Calculated properties

HexSH adsorbed on TiN(111), with a full layer of O in the places of the next N, coverage 0.68 per nm², intact | r²SCAN+rVV10 (remark: an idealized termination) | shortest bond length between an S atom of the adsorbate and an Ti atom of the surface: 2.67 Å | largest change in sulfur-carbon bond length on adsorption: 0.014 Å